Within r2SCAN+rVV10, a neutral Cr-on-Ti antisite defect (Cr_Ti) in TiCrIr6 (P4/mmm, #123) (32-atom cell) is found to have an average DOS within approximately ±0.4 eV of the Fermi level of 0.728 states/eV per atom, a spin polarization around the Fermi energy of 28.98 %, a net μ_spin per cell of 6.016 Bohr magnetons and a largest single-site spin moment (m_max) of 2.349 Bohr magnetons.
Co substituting for Rh (Co_Rh) (10-fold site) in YRh4Ga6 (P-6m2, #187) (1 in 12) was studied in DFT (r2SCAN), where its average DOS within approximately ±0.4 eV of the Fermi level equals 0.378 states/eV per atom.
Os7Ru2As6 (R3, #146) was studied in DFT (PBEsol), where its average DOS within approximately ±0.4 eV of the Fermi level equals 0.706 states/eV per atom and its enthalpy of mixing ΔH_mix from the P-3m1 end members Ru3As2 and Os3As2 equals 0.988 meV atom⁻¹.
Mg substituting for Cu (Mg_Cu) in Cu2HgGeS2Te2 (Fmm2, #42) (1 in 8) was studied in HSE03, where its average DOS within approximately ±0.4 eV of the Fermi level equals 0.127 states/eV per atom.